Cs2BeTiS4 (cesium beryllium titanium sulfide) [No. 70] by r2SCAN+rVV10 → distance to the next valence band 0.00 eV
Ti-V-W compound TiVW6 [No. 123] by r2SCAN → shear modulus 104 GPa, Young's modulus 276 GPa, Poisson ratio 0.33, density 16.1 g/cm³, hydrostatic bulk modulus 276 GPa, universal anisotropy index 0.10
Rb2Tl3InBr6 (rubidium thallium indium bromide) [No. 12] by r2SCAN+rVV10 → electrons per atom (filled shells, Rb 4p) 6.0, band centre from the valence band top (filled shells, Rb 4p) -10.32 eV, electrons per atom (filled shells, Tl 6s) 2.0, band centre from the valence band top (filled shells, Tl 6s) -4.14 eV, electrons per atom (filled shells, Tl 6p) 0.8, electrons per atom (filled shells, In 5s) 1.9
Sc-Mg-Ni compound Sc3Mg2Ni3 [No. 193] by r2SCAN → mean Bader charge (Sc) 1.39 e, mean Bader charge (Mg) 1.49 e, mean Bader charge (Ni) -2.38 e